DFT results

Task: estimate the GGA-PBEsol result for tetragonal Cs2LiCdF6 (space group I4/mmm, tetragonal).
Answer: E_f -2.34 eV per atom

Q: What does PET-OMat-S (machine-learned potential) give for trigonal Sr3Ag2Cu2P4 (space group P-3m1, trigonal)?
A: The E_f is -0.59 eV per atom.

Q: What does r²SCAN give for AuCuIn2Se4 (space group I-4)?
A: The E_f is -0.47 eV per atom.

Task: estimate the WC result for hexagonal Ta2TiB6 (space group P6/mmm, hexagonal).
Answer: E_f -0.86 eV per atom

Q: What does GGA-PBEsol give for SrPdGa3 (space group I4mm)?
A: The E_f is -0.61 eV per atom.

Q: What does MS1 give for orthorhombic HfTaNb (space group Imma, orthorhombic)?
A: The E_f is 0.06 eV per atom.

Q: What does r²SCAN give for hexagonal TaCu5 (space group P-62m, hexagonal)?
A: The E_f is 0.09 eV per atom.

Task: estimate the MACE-MPA-0 (machine-learned potential) result for monoclinic ordered In0.25Ga0.75P0.5Sb0.5 (space group C2, monoclinic).
Answer: E_f -0.24 eV per atom

Task: estimate the rVV10 result for triclinic Mo3Se3S2Te (space group P1, triclinic).
Answer: E_f -0.51 eV per atom

Task: estimate the LDA result for tetragonal AlHfZn (space group I4mm, tetragonal).
Answer: E_f -0.24 eV per atom

Q: What does HSE06 give for Pb4Se3S5 (space group Cm)?
A: The E_f is 0.02 eV per atom.

Task: estimate the HSE06 result for trigonal SnZr3STe7 (space group P3m1, trigonal) (remark: doubtful: it includes the strain energy of another functional's geometry).
Answer: E_f -0.90 eV per atom

Task: estimate the r²SCAN result for rhombohedral LiZnSeCl (space group R3m, rhombohedral).
Answer: E_f -1.39 eV per atom

Q: What does PET-OMAD-S (machine-learned potential) give for tetragonal AgIn3As2Te2 (space group P-4m2, tetragonal)?
A: The E_f is -0.20 eV per atom.

Q: What does GGA-PBEsol give for monoclinic La4O2TeS3 (space group Cm, monoclinic)?
A: The E_f is -2.56 eV per atom.

Task: estimate the r²SCAN result for orthorhombic CaLaIrNi (space group Amm2, orthorhombic).
Answer: E_f -0.43 eV per atom